Relaxed structures from a DFT study of these cases:
- an O vacancy with added 2 H near the interface of orthorhombic Hf0.5Zr0.5O2(100) on amorphous Al2O3
- an O vacancy near the interface of orthorhombic Hf0.5Zr0.5O2(100) on amorphous Al2O3

They can include metastable forms and reference structures, such as a clean host or a free molecule. Learned potentials proposed many of the starting structures, and made any amorphous part.

A periodic cell (Al54H2Hf25O180Zr25), relaxed in r2SCAN:
286
Lattice="11.3069 0 0 0.0483 11.343 0 0 0 24.4208" pbc="T T T"
O 6.18 1.592 0.085
O 7.088 3.963 0.078
O 8.607 6.116 0.147
O 3.603 8.184 0.098
O 7.529 8.676 0.086
O 4.469 10.77 0.086
O 1.372 3.4 0.161
O 4.674 4.482 0.203
O 10.065 10.083 0.362
O 8.919 2.173 0.462
O 11.109 6.446 0.509
O 1.791 10.988 0.51
Zr 6.397 11.104 0.935
Zr 4.126 6.392 1.038
Zr 1.886 1.642 1.135
Zr 8.847 4.268 1.147
Zr 11.075 8.321 1.213
Hf 5.521 3.049 1.448
Hf 1.06 5.067 1.415
Hf 3.228 9.734 1.446
Hf 9.846 0.619 1.533
Hf 7.528 7.222 1.489
O 3.765 1.826 1.782
O 8.146 10.942 1.946
O 10.632 4.029 2.051
O 1.519 8.605 2.053
O 5.905 6.176 2.21
O 9.418 7.931 2.411
O 0.384 1.146 2.488
O 2.775 5.651 2.526
O 5.062 10.224 2.461
O 7.285 3.425 2.568
O 6.045 1.223 2.68
O 3.838 8.01 2.714
O 1.606 3.404 2.77
O 8.344 5.684 2.78
O 10.545 10.286 2.839
O 0.345 6.407 3.091
O 7.065 8.549 3.087
O 2.613 10.955 3.099
O 9.359 1.77 3.192
O 4.846 3.944 3.203
Zr 4.319 0.667 3.702
Zr 8.771 9.68 3.692
Zr 11.113 2.911 3.77
Zr 2.084 7.448 3.774
Zr 6.556 5.152 3.854
Hf 7.526 1.871 4.06
Hf 3.039 4.109 4.1
Hf 9.848 6.397 4.063
Hf 5.295 8.681 4.07
Hf 0.772 10.918 4.08
O 3.126 2.041 4.598
O 9.957 4.361 4.636
O 0.905 8.877 4.63
O 7.678 11.139 4.599
O 5.393 6.636 4.675
O 0.106 1.301 5.118
O 2.368 5.851 5.127
O 9.175 8.124 5.086
O 4.647 10.418 5.103
O 6.899 3.563 5.189
O 5.76 1.337 5.331
O 1.264 3.584 5.383
O 8.053 5.867 5.364
O 3.513 8.156 5.36
O 10.327 10.397 5.407
O 8.802 2.053 5.807
O 4.303 4.321 5.818
O 11.078 6.591 5.805
O 6.581 8.875 5.784
O 2.041 11.106 5.814
Zr 1.903 1.82 6.387
Zr 8.709 4.124 6.399
Zr 4.186 6.397 6.392
Zr 10.964 8.664 6.387
Zr 6.472 10.939 6.362
Hf 9.944 0.645 6.702
Hf 5.465 2.91 6.72
Hf 0.924 5.175 6.712
Hf 7.731 7.46 6.704
Hf 3.215 9.728 6.719
O 3.748 1.748 7.246
O 6.045 6.291 7.227
O 10.541 4.016 7.272
O 1.491 8.607 7.283
O 8.291 10.832 7.267
O 0.415 1.142 7.73
O 2.693 5.69 7.714
O 7.233 3.452 7.777
O 9.489 7.99 7.771
O 5.004 10.238 7.765
O 6.119 1.188 7.969
O 1.561 3.421 8.012
O 8.413 5.721 7.977
O 3.854 7.99 7.978
O 10.624 10.234 8.013
O 9.357 1.787 8.447
O 4.855 4.022 8.445
O 7.125 8.551 8.438
O 0.328 6.323 8.454
O 2.63 10.837 8.476
Zr 4.342 0.638 8.995
Zr 11.053 2.906 9.03
Zr 6.576 5.213 8.998
Zr 2.074 7.439 9.001
Zr 8.814 9.756 9.057
Hf 3.042 4.078 9.316
Hf 0.775 10.87 9.296
Hf 7.556 1.915 9.385
Hf 9.839 6.44 9.36
Hf 5.331 8.659 9.368
O 5.332 6.611 9.795
O 3.139 2.024 9.873
O 9.976 4.408 9.939
O 0.894 8.857 9.949
O 7.638 11.212 9.889
O 2.363 5.791 10.238
O 0.12 1.237 10.306
O 6.9 3.638 10.386
O 4.657 10.41 10.445
O 8.007 5.928 10.53
O 9.235 8.164 10.451
O 5.709 1.413 10.603
O 3.469 8.133 10.645
O 10.251 10.468 10.607
O 1.241 3.544 10.662
O 6.664 8.93 10.995
O 8.844 2.086 11.099
O 4.279 4.311 11.109
O 11.057 6.667 11.235
O 2.046 10.985 11.196
Zr 1.841 1.656 11.505
Zr 8.604 4.207 11.645
Zr 4.1 6.349 11.591
Zr 6.441 10.954 11.62
Zr 11.016 8.808 11.677
Hf 0.847 5.125 11.886
Hf 7.806 7.453 11.94
Hf 10.002 0.688 12.132
Hf 5.333 2.871 12.065
Hf 3.292 9.622 12.091
O 5.929 6.703 12.359
O 10.435 4.184 12.59
O 8.331 10.832 12.575
O 3.375 2.114 12.678
O 2.399 6.046 12.713
H 5.067 9.976 12.786
O 0.38 1.685 12.921
O 1.434 8.567 12.933
O 7.094 3.367 12.95
O 5.777 0.972 13.095
O 8.344 5.789 13.092
O 11.095 10.459 13.064
O 3.929 7.833 13.336
O 9.593 8.227 13.259
O 1.381 3.951 13.692
O 7.148 8.516 13.658
O 9.424 2.011 13.831
Al 10.96 3.05 13.87
O 4.469 3.973 13.932
Al 8.512 9.637 13.876
Al 5.631 7.632 13.962
O 2.921 10.418 13.957
Al 2.211 7.145 14.126
Al 2.968 3.014 14.163
Al 7.889 2.647 14.333
Al 1.092 9.919 14.274
O 0.488 6.396 14.588
Al 5.383 1.003 14.793
Al 7.828 5.714 14.767
O 6.067 6.054 14.834
Al 10.379 7.449 14.792
H 4.111 1.916 15.082
Al 4.591 5.14 15.21
O 2.885 5.731 15.341
Al 3.855 9.641 15.348
O 8.516 10.459 15.327
O 6.874 1.72 15.405
O 8.147 4.085 15.38
Al 1.134 4.788 15.424
O 2.296 8.421 15.395
O 11.037 8.99 15.365
O 10.836 3.877 15.523
O 5.21 8.4 15.537
O 2.062 2.799 15.67
O 9.022 6.699 15.694
O 0.998 11.188 15.685
O 5 11.051 15.818
Al 1.709 1.294 16.482
Al 9.427 3.92 16.623
Al 11.316 10.104 16.699
O 4.564 4.793 16.95
Al 6.207 8.132 17.018
O 3.205 9.938 16.989
Al 8.415 10.252 16.992
Al 7.383 1.861 17.086
O 9.142 2.232 17.158
Al 2.321 8.508 17.188
O 1.275 5.164 17.253
O 7.963 8.588 17.348
O 6.741 6.42 17.414
Al 3.038 5.531 17.53
Al 4.391 11.082 17.543
O 10.009 10.84 17.596
O 7.431 0.218 17.741
O 2.936 0.965 17.72
Al 8.638 6.852 17.675
O 0.529 1.48 17.786
O 6.579 3.146 17.811
Al 6.081 4.784 17.881
O 9.041 5.024 17.944
O 3.248 7.238 17.873
O 0.829 9.121 17.927
O 5.47 9.389 17.971
Al 10.174 1.2 18.189
O 10.403 7.085 18.282
Al 0.299 5.79 18.598
O 5.174 0.381 18.948
Al 1.752 1.098 19.135
Al 0.09 8.264 19.347
Al 6.959 0.067 19.449
O 3.185 5.255 19.354
O 1.285 6.933 19.515
O 5.951 4.872 19.64
Al 5.054 9.124 19.62
O 8.043 6.763 19.706
O 10.189 2.065 19.757
O 1.715 2.794 19.822
O 10.892 4.678 19.767
Al 3.136 7.144 19.818
O 5.06 7.401 19.913
O 3.281 9.11 19.875
Al 9.094 5.099 19.956
O 0.606 11.194 19.976
O 8.77 0.113 20.091
O 9.872 8.868 20.14
O 8.169 3.663 20.326
Al 3.09 3.823 20.313
Al 6.381 6.387 20.336
O 2.887 0.458 20.38
Al 4.551 1.063 20.436
O 6.824 1.595 20.379
O 4.499 2.814 20.384
Al 0.092 3.138 20.408
O 6.395 10.027 20.367
Al 6.324 3.347 20.513
Al 10.301 10.572 20.638
Al 8.61 1.919 20.651
Al 2.104 10.206 20.709
O 0.862 8.913 20.971
Al 8.935 7.678 21.139
O 9.357 5.971 21.563
O 3.082 7.13 21.824
O 5.021 0.303 21.988
O 2.525 4.28 21.974
O 7.759 8.694 22.017
O 0.198 2.743 22.125
O 6.47 6.221 22.078
Al 6.328 10.303 22.111
O 6.275 3.504 22.308
O 8.749 2.035 22.409
O 0.48 6.354 22.446
Al 0.283 8.114 22.416
O 2.794 10.098 22.399
O 10.337 10.556 22.394
O 5.312 8.889 22.556
Al 2.132 5.89 22.658
Al 3.608 8.551 22.787
Al 1.772 2.97 22.92
O 9.877 7.979 22.904
Al 3.644 0.14 23.097
Al 6.604 7.765 23.091
Al 10.065 5.994 23.293
O 2.706 1.584 23.363
Al 7.331 2.475 23.439
Al 10.177 2.466 23.418
Al 6.054 4.97 23.407
Al 8.849 9.579 23.391
O 7.444 10.871 23.384
O 10.023 4.218 23.777
O 0.819 8.937 23.838
Al 0.247 10.681 23.812
O 11.122 1.103 24.243
O 5.901 6.685 24.314
O 2.396 5.835 24.388

A periodic cell (Al54H2Hf25O180Zr25, charge +2), relaxed in r2SCAN:
286
Lattice="11.3069 0 0 0.0483 11.343 0 0 0 24.4208" pbc="T T T"
O 6.212 1.583 0.095
O 7.108 3.966 0.074
O 8.616 6.138 0.147
O 3.617 8.185 0.106
O 7.485 8.733 0.133
O 4.492 10.764 0.098
O 1.393 3.417 0.165
O 4.69 4.48 0.219
O 8.947 2.174 0.445
O 10.079 10.099 0.371
O 11.125 6.459 0.508
O 1.819 10.995 0.518
Zr 6.431 11.078 0.935
Zr 4.139 6.384 1.048
Zr 1.911 1.656 1.139
Zr 8.868 4.27 1.137
Zr 11.095 8.335 1.218
Hf 1.071 5.072 1.411
Hf 9.869 0.627 1.535
Hf 5.545 3.032 1.45
Hf 7.537 7.222 1.499
Hf 3.249 9.729 1.46
O 3.789 1.811 1.803
O 8.176 10.949 1.965
O 10.651 4.02 2.058
O 1.545 8.588 2.058
O 5.925 6.17 2.234
O 9.443 7.921 2.409
O 0.411 1.133 2.492
O 2.796 5.63 2.522
O 5.089 10.202 2.47
O 7.314 3.404 2.567
O 6.068 1.205 2.696
O 3.863 7.989 2.724
O 1.632 3.388 2.776
O 8.37 5.671 2.782
O 10.583 10.266 2.834
O 0.373 6.385 3.099
O 7.098 8.536 3.109
O 2.643 10.929 3.121
O 9.39 1.758 3.205
O 4.878 3.926 3.218
Zr 4.352 0.633 3.709
Zr 8.812 9.657 3.692
Zr 11.146 2.886 3.771
Zr 2.114 7.415 3.776
Zr 6.592 5.118 3.852
Hf 7.553 1.837 4.061
Hf 3.071 4.073 4.102
Hf 9.879 6.364 4.061
Hf 5.324 8.645 4.075
Hf 0.802 10.89 4.079
O 3.164 2.008 4.622
O 0.938 8.85 4.637
O 7.712 11.107 4.618
O 9.996 4.329 4.658
O 5.443 6.603 4.704
O 0.144 1.267 5.131
O 2.412 5.81 5.13
O 9.213 8.085 5.085
O 4.684 10.379 5.118
O 6.936 3.522 5.198
O 5.795 1.296 5.361
O 1.3 3.54 5.401
O 8.09 5.822 5.377
O 3.547 8.114 5.37
O 10.352 10.363 5.407
O 8.841 2.011 5.828
O 4.338 4.27 5.849
O 11.123 6.551 5.81
O 6.617 8.836 5.805
O 2.075 11.065 5.836
Zr 1.95 1.773 6.389
Zr 8.747 4.072 6.399
Zr 4.227 6.348 6.394
Zr 11.006 8.619 6.371
Zr 6.512 10.89 6.366
Hf 9.986 0.603 6.7
Hf 5.503 2.861 6.732
Hf 0.963 5.131 6.709
Hf 7.756 7.406 6.695
Hf 3.256 9.68 6.716
O 3.79 1.693 7.289
O 10.581 3.968 7.31
O 6.08 6.237 7.265
O 1.536 8.549 7.286
O 8.329 10.799 7.293
O 2.731 5.633 7.722
O 0.455 1.094 7.753
O 7.271 3.387 7.787
O 9.522 7.931 7.757
O 5.046 10.178 7.784
O 6.162 1.129 8.021
O 1.618 3.362 8.042
O 8.449 5.649 7.996
O 3.9 7.929 7.987
O 10.671 10.177 8.003
O 9.408 1.739 8.489
O 4.908 3.952 8.504
O 0.369 6.265 8.458
O 7.168 8.495 8.457
O 2.68 10.783 8.499
Zr 4.391 0.559 9.005
Zr 11.106 2.847 9.037
Zr 6.626 5.134 9.018
Zr 2.107 7.375 8.981
Zr 8.871 9.69 9.033
Hf 3.093 3.995 9.332
Hf 9.866 6.381 9.332
Hf 0.814 10.815 9.285
Hf 7.61 1.845 9.396
Hf 5.377 8.561 9.359
O 5.37 6.52 9.838
O 3.217 1.956 9.929
O 0.93 8.808 9.926
O 7.717 11.144 9.941
O 10.088 4.355 10.028
O 2.427 5.706 10.25
O 0.179 1.175 10.352
O 7.009 3.554 10.399
O 9.268 8.096 10.414
O 4.733 10.313 10.48
O 8.072 5.843 10.568
O 3.505 8.038 10.635
O 10.291 10.426 10.608
O 5.766 1.317 10.69
O 1.315 3.459 10.7
O 6.726 8.841 11.032
O 8.906 2 11.176
O 11.114 6.622 11.162
O 2.108 10.912 11.196
O 4.365 4.204 11.256
Zr 1.899 1.571 11.496
Zr 4.112 6.247 11.613
Zr 11.022 8.745 11.626
Zr 6.567 10.829 11.63
Zr 8.66 4.123 11.677
Hf 0.817 5.087 11.802
Hf 7.842 7.372 11.956
Hf 3.363 9.528 12.014
Hf 5.377 2.69 12.149
Hf 10.052 0.61 12.178
O 5.923 6.678 12.384
O 3.443 1.998 12.737
O 10.55 4.129 12.686
O 8.467 10.687 12.701
O 2.353 5.862 12.765
O 1.494 8.484 12.807
H 5.129 9.814 12.862
O 0.474 1.628 13.018
O 7.109 3.302 12.992
O 9.589 8.062 13.115
O 11.152 10.334 13.071
O 6.005 0.757 13.203
O 8.33 5.672 13.15
O 3.87 7.724 13.348
O 7.235 8.334 13.77
O 9.471 1.976 13.913
O 2.944 10.372 13.889
Al 10.998 2.999 14.007
Al 5.598 7.607 13.956
Al 2.162 7.131 14.06
Al 8.607 9.488 14.064
Al 1.217 9.819 14.144
Al 2.948 2.832 14.207
O 1.441 3.776 14.18
O 4.448 3.669 14.341
Al 7.944 2.677 14.391
H 1.637 1.173 14.522
O 0.32 6.423 14.542
Al 10.106 7.304 14.714
Al 7.677 5.644 14.791
Al 6.335 0.3 14.86
O 5.915 6.021 14.863
O 2.263 1.504 15.203
Al 4.001 9.902 15.232
Al 4.454 5.108 15.294
O 1.815 8.434 15.303
O 7.703 10.51 15.259
O 2.796 5.85 15.365
O 9.986 9.003 15.353
O 6.984 1.762 15.49
O 8.096 4.071 15.467
Al 0.959 5.006 15.47
O 5.133 8.518 15.478
O 10.785 3.908 15.648
O 0.716 10.85 15.572
O 8.846 6.6 15.74
O 4.982 11.282 15.82
Al 10.911 9.921 16.548
Al 1.744 0.517 16.614
Al 9.365 3.948 16.734
O 3.003 10.178 16.717
O 4.398 4.855 17.038
Al 6.029 8.142 17.031
Al 2.164 8.653 17.036
Al 8.128 10.29 16.961
Al 7.335 1.977 17.189
O 9.088 2.272 17.322
O 1.195 5.265 17.264
O 7.769 8.621 17.33
O 6.578 6.459 17.449
O 9.738 10.865 17.396
Al 2.933 5.715 17.557
Al 4.377 11.138 17.579
O 7.212 0.283 17.74
O 0.495 1.173 17.732
Al 8.502 6.887 17.702
O 3.149 7.443 17.778
O 0.643 9.184 17.79
O 2.936 0.959 17.857
O 6.442 3.216 17.875
O 5.252 9.47 17.89
Al 5.923 4.844 17.953
O 8.952 5.087 18.009
Al 10.104 1.105 18.284
O 10.296 7.173 18.26
Al 0.207 5.901 18.609
O 5.069 0.275 19.113
Al 1.672 1.187 19.181
Al 11.307 8.37 19.313
O 3.122 5.425 19.361
O 1.223 7.072 19.448
Al 6.933 0.134 19.487
Al 5.002 9.305 19.619
O 10.252 2.185 19.748
O 1.685 2.932 19.714
O 5.858 4.952 19.707
O 7.966 6.841 19.715
O 10.851 4.802 19.798
Al 3.067 7.308 19.817
O 3.21 9.264 19.841
O 8.87 0.242 19.887
O 5.003 7.552 19.864
Al 9.036 5.181 19.973
O 0.542 11.236 19.992
O 9.795 8.946 20.137
O 8.129 3.738 20.317
Al 3.081 3.932 20.265
O 6.488 10.019 20.345
O 6.862 1.651 20.366
O 4.467 2.864 20.355
Al 0.105 3.274 20.427
Al 6.289 6.494 20.351
O 2.752 0.601 20.512
Al 4.433 1.119 20.506
Al 6.299 3.395 20.52
Al 8.65 2.037 20.612
Al 10.278 10.617 20.672
Al 2.038 10.294 20.76
O 0.794 8.983 20.965
Al 8.89 7.732 21.156
O 9.298 6.029 21.576
O 3.018 7.219 21.798
O 2.533 4.329 21.947
O 5.011 0.299 21.979
O 0.247 2.792 22.12
O 6.391 6.269 22.085
O 7.728 8.721 22.065
Al 6.34 10.301 22.105
O 6.27 3.509 22.314
O 8.781 2.071 22.376
O 0.46 6.375 22.424
Al 0.269 8.134 22.408
O 2.773 10.136 22.419
O 10.287 10.607 22.414
O 5.285 8.914 22.542
Al 2.122 5.933 22.646
Al 3.581 8.591 22.811
Al 1.819 3.007 22.926
O 9.866 8.021 22.904
Al 3.652 0.155 23.133
Al 6.567 7.794 23.124
Al 10.054 6.021 23.295
O 2.757 1.625 23.392
Al 7.354 2.473 23.435
Al 10.21 2.484 23.405
Al 6.057 4.975 23.414
Al 8.845 9.608 23.416
O 7.453 10.903 23.369
O 10.035 4.239 23.767
O 0.823 8.956 23.824
Al 0.257 10.7 23.82
O 11.157 1.121 24.236
O 5.924 6.69 24.347
O 2.409 5.852 24.372

A periodic cell (Al54H2Hf25O180Zr25, charge +2), relaxed in r2SCAN:
286
Lattice="11.3069 0 0 0.0483 11.343 0 0 0 24.4208" pbc="T T T"
O 6.201 1.588 0.093
O 7.106 3.966 0.068
O 3.615 8.189 0.104
O 7.493 8.724 0.119
O 4.49 10.77 0.087
O 1.392 3.415 0.173
O 4.689 4.485 0.219
O 8.617 6.132 0.154
O 10.071 10.1 0.366
O 8.948 2.175 0.46
O 11.124 6.463 0.517
O 1.812 10.993 0.52
Zr 6.423 11.087 0.933
Zr 4.138 6.39 1.043
Zr 1.91 1.652 1.138
Zr 8.864 4.267 1.141
Zr 11.093 8.343 1.219
Hf 5.54 3.039 1.449
Hf 1.071 5.075 1.412
Hf 9.866 0.628 1.531
Hf 7.537 7.225 1.492
Hf 3.246 9.735 1.452
O 3.788 1.817 1.804
O 8.171 10.95 1.965
O 10.649 4.033 2.063
O 1.543 8.596 2.061
O 5.922 6.177 2.228
O 9.439 7.926 2.411
O 0.406 1.139 2.491
O 2.794 5.641 2.525
O 5.085 10.212 2.466
O 7.308 3.413 2.564
O 6.068 1.212 2.694
O 3.861 8 2.728
O 1.63 3.395 2.779
O 8.366 5.678 2.785
O 10.583 10.266 2.834
O 0.373 6.397 3.106
O 7.094 8.543 3.107
O 2.64 10.942 3.116
O 9.387 1.764 3.204
O 4.875 3.935 3.216
Zr 4.348 0.646 3.705
Zr 8.804 9.667 3.686
Zr 11.142 2.897 3.766
Zr 6.585 5.133 3.849
Zr 2.112 7.427 3.775
Hf 7.551 1.851 4.055
Hf 3.068 4.089 4.098
Hf 9.874 6.381 4.055
Hf 5.322 8.659 4.073
Hf 0.801 10.902 4.074
O 3.163 2.023 4.619
O 0.945 8.864 4.643
O 7.713 11.121 4.619
O 9.995 4.347 4.652
O 5.434 6.617 4.699
O 0.145 1.28 5.124
O 2.408 5.826 5.133
O 9.213 8.104 5.089
O 4.683 10.393 5.116
O 6.934 3.538 5.191
O 5.794 1.311 5.357
O 1.298 3.558 5.401
O 8.085 5.844 5.375
O 3.55 8.127 5.385
O 10.356 10.379 5.407
O 8.842 2.032 5.819
O 4.339 4.294 5.841
O 11.117 6.57 5.814
O 6.618 8.854 5.804
O 2.077 11.08 5.834
Zr 1.944 1.79 6.383
Zr 8.751 4.095 6.384
Zr 4.229 6.363 6.397
Zr 11.008 8.638 6.372
Zr 6.513 10.908 6.361
Hf 9.985 0.624 6.691
Hf 5.502 2.883 6.721
Hf 0.96 5.152 6.702
Hf 7.767 7.433 6.694
Hf 3.253 9.698 6.72
O 3.786 1.728 7.279
O 10.578 3.994 7.295
O 6.086 6.271 7.258
O 1.534 8.568 7.299
O 8.332 10.816 7.292
O 0.449 1.116 7.739
O 2.726 5.653 7.723
O 7.272 3.416 7.775
O 9.529 7.958 7.771
O 5.046 10.201 7.781
O 6.158 1.158 8.017
O 1.594 3.389 8.044
O 8.464 5.683 7.988
O 3.891 7.952 8.023
O 10.676 10.199 8.007
O 9.403 1.768 8.474
O 4.906 3.992 8.484
O 0.372 6.29 8.469
O 7.177 8.527 8.46
O 2.682 10.814 8.495
Zr 4.385 0.601 9
Zr 11.079 2.892 9.036
Zr 6.655 5.152 8.991
Zr 2.097 7.395 9.001
Zr 8.878 9.716 9.033
Hf 3.081 4.015 9.3
Hf 9.876 6.399 9.35
Hf 0.817 10.858 9.272
Hf 7.608 1.881 9.389
Hf 5.384 8.611 9.355
O 5.403 6.55 9.826
O 3.18 1.99 9.893
O 0.968 8.847 9.949
O 7.731 11.18 9.932
O 10.015 4.377 9.981
O 0.185 1.222 10.313
O 2.457 5.731 10.258
O 7.017 3.594 10.381
O 9.3 8.121 10.441
O 4.732 10.354 10.452
O 8.047 5.902 10.568
O 10.321 10.45 10.609
O 5.76 1.352 10.691
O 3.549 8.075 10.717
O 1.304 3.555 10.751
O 6.725 8.884 11.026
O 8.899 2.037 11.158
O 4.378 4.181 11.204
O 11.187 6.636 11.209
O 2.109 10.973 11.211
Zr 1.877 1.649 11.488
Zr 4.194 6.182 11.514
Zr 11.054 8.784 11.64
Zr 6.581 10.879 11.624
Zr 8.657 4.172 11.668
Hf 0.92 5.157 11.965
Hf 7.854 7.44 11.964
Hf 3.363 9.605 11.99
Hf 10.04 0.654 12.151
Hf 5.385 2.699 12.195
O 5.809 6.837 12.453
O 3.46 1.958 12.716
O 10.53 4.186 12.658
O 8.469 10.715 12.672
O 2.539 6.119 12.771
O 1.561 8.639 12.844
H 5.079 10.025 12.837
O 0.427 1.674 12.936
O 7.123 3.348 12.991
O 8.284 5.731 13.124
O 9.627 8.092 13.121
O 11.098 10.371 13.11
O 6.077 0.815 13.207
O 7.282 8.415 13.74
O 3.885 8.248 13.807
O 9.468 1.987 13.886
Al 11.001 3.012 13.941
O 1.464 3.906 13.955
O 2.876 10.614 13.996
Al 2.19 7.273 14.118
Al 5.692 7.642 14.071
Al 8.681 9.546 14.058
Al 2.933 2.857 14.162
O 4.436 3.755 14.181
Al 1.133 9.92 14.22
H 2.86 0.225 14.269
Al 7.945 2.678 14.379
O 0.352 6.402 14.419
Al 10.174 7.349 14.716
Al 7.735 5.644 14.798
Al 6.375 0.29 14.867
O 5.973 5.993 14.855
Al 4.147 9.643 15.159
O 2.417 1.72 15.29
Al 4.48 5.117 15.251
O 2.818 5.894 15.349
O 1.569 8.467 15.348
O 7.801 10.554 15.266
O 8.178 4.071 15.442
Al 1.006 5.023 15.408
O 10.053 9.041 15.372
O 6.963 1.789 15.485
O 10.875 3.872 15.595
O 5.451 8.469 15.62
O 8.921 6.607 15.721
O 0.737 10.952 15.654
O 5.015 11.157 15.735
Al 1.611 0.872 16.521
O 3.222 9.859 16.635
Al 10.991 9.928 16.609
Al 9.448 3.916 16.704
O 4.433 4.85 16.996
Al 8.209 10.286 16.971
Al 2.159 8.599 17.053
Al 7.347 1.972 17.18
O 1.207 5.253 17.225
Al 6.186 8.123 17.164
O 9.099 2.267 17.299
O 7.909 8.611 17.394
O 9.806 10.874 17.442
O 6.687 6.415 17.47
Al 4.343 10.992 17.508
Al 2.952 5.662 17.558
O 7.265 0.276 17.719
O 0.448 1.399 17.749
Al 8.599 6.854 17.705
O 2.79 0.662 17.824
O 3.124 7.377 17.809
O 6.468 3.212 17.875
Al 5.948 4.831 17.943
O 0.692 9.183 17.859
O 9.069 5.057 17.989
O 5.373 9.438 17.983
Al 10.093 1.132 18.304
O 10.354 7.16 18.257
Al 0.229 5.86 18.607
O 5.056 0.337 18.997
Al 1.643 1.113 19.166
Al 11.339 8.338 19.342
Al 6.885 0.131 19.442
O 3.125 5.36 19.351
O 1.23 7.017 19.49
O 1.695 2.868 19.735
O 5.853 4.925 19.698
O 8.008 6.79 19.724
Al 5.015 9.232 19.668
O 10.22 2.168 19.79
O 10.884 4.771 19.818
Al 3.073 7.254 19.812
O 8.84 0.222 19.901
O 5.026 7.486 19.87
O 3.233 9.21 19.865
Al 9.069 5.141 19.992
O 0.519 11.207 19.954
O 9.815 8.911 20.149
O 8.12 3.722 20.318
Al 3.071 3.886 20.277
O 6.838 1.633 20.363
O 4.461 2.837 20.352
Al 0.114 3.23 20.432
Al 6.327 6.445 20.354
O 6.444 10.054 20.363
O 2.752 0.557 20.493
Al 4.429 1.088 20.45
Al 6.283 3.373 20.512
Al 8.621 2.009 20.628
Al 2.051 10.26 20.748
Al 10.254 10.602 20.654
O 0.816 8.962 20.976
Al 8.906 7.704 21.167
O 9.319 6.001 21.594
O 3.04 7.188 21.804
O 4.993 0.31 21.963
O 2.525 4.31 21.953
O 7.735 8.714 22.047
O 0.237 2.773 22.133
O 6.42 6.257 22.089
Al 6.321 10.327 22.112
O 6.252 3.509 22.308
O 8.759 2.065 22.391
O 0.468 6.37 22.442
Al 0.271 8.127 22.417
O 2.771 10.122 22.42
O 10.287 10.598 22.401
O 5.287 8.912 22.529
Al 2.126 5.918 22.648
Al 3.585 8.578 22.803
Al 1.806 2.998 22.933
O 9.867 8.01 22.91
Al 3.642 0.154 23.116
Al 6.574 7.795 23.11
Al 10.063 6.011 23.306
O 2.741 1.616 23.399
Al 7.329 2.479 23.424
Al 10.197 2.478 23.41
Al 6.055 4.977 23.41
Al 8.842 9.603 23.404
O 7.444 10.9 23.373
O 10.039 4.231 23.78
O 0.818 8.957 23.831
Al 0.249 10.699 23.811
O 11.148 1.115 24.236
O 5.918 6.696 24.337
O 2.41 5.848 24.377
